First-principles data

* CsHIKO (P2₁/m): hybrid DFT (HSE06) calculated band gap 4.61 eV
* Ba₂CuO₆Te (I4/mmm): hybrid DFT (HSE06) calculated band gap 2.96 eV
* Ge₂H₂Na₂O₈Sn (P1̄): hybrid DFT (HSE06) calculated band gap 4.84 eV
* FrNaCdSe₂ (francium sodium cadmium selenide) (I4̄m2): hybrid DFT (HSE06) calculated band gap 2.09 eV